DFT results

Within r²SCAN, Ru at the coincidence interface of Mo(110) with Ti-terminated TiN(111) (most stable site, one solute atom per 0.98 nm², matched at 14:13 surface cells, rotated by 0.8°, TiN strained by 0.2% and -2.7%) (remark: an idealized interface, with no sites tried inside the TiN) is found to have a shortest Ru–Ti interatomic distance involving the solute of 2.68 Å, a shortest Ru–Mo interatomic distance involving the solute of 2.68 Å, a shortest Ru–N interatomic distance involving the solute of 3.58 Å, a q$_{Bader}$ of the Ru solute of -1.17 e, an atomic magnetic moment of the Ru solute, Hirshfeld partitioning of 0.00 Bohr magnetons and a Voronoi cell volume of the Ru solute of 16.1 Å³.